compound  symmetry  system  theory  remark  result
GeO  Pmn21  at 300 K  r²SCAN+rVV10  -  cubic anharmonic force as a percentage of the harmonic force at classical thermal displacements 17; four-phonon percentage of the total scattering rate of heat-carrying phonons 14; percentage contribution of tunneling to thermal conductivity 1
TiSi2-type Al2Ru  -  -  r²SCAN with spin–orbit coupling  The undoped crystal's own electrons and holes change the coefficient by 10 μV/K or more up to 10¹⁸ per cm³ at 300 K, up to 10¹⁹ at 600 K and up to 10¹⁹ at 900 K, and the second set's often at heavier doping and lower temperature too. Those values hang on the gap, and on giving electrons and holes the same relaxation time. HSE06 gives these bands a gap of 0.58 eV  intrinsic Seebeck coefficient at room temperature with DOS scattering 291 μV K⁻¹; intrinsic Seebeck coefficient at 600 K with DOS scattering 172 μV K⁻¹; intrinsic Seebeck coefficient at 900 K with DOS scattering 131 μV K⁻¹
In2Li2SiS6  Cc  -  r2SCAN meta-GGA  -  hole polaron coupling constant α 2.3; electron Fröhlich coupling constant 1.4
antiperovskite Mg3AsN  Pm-3m  CB electrons  HSE06 with spin–orbit coupling  -  absolute Seebeck coefficient S(T = 900 K) at doping level N = 1e+18 cm⁻³ -645 μV K⁻¹; absolute Seebeck coefficient S(T = 900 K) at doping level N = 1e+19 cm⁻³ -448 μV K⁻¹; absolute Seebeck coefficient S(T = 900 K) at doping level N = 1e+20 cm⁻³ -255 μV K⁻¹; absolute Seebeck coefficient S(T = 900 K) at doping level N = 1e+21 cm⁻³ -97 μV K⁻¹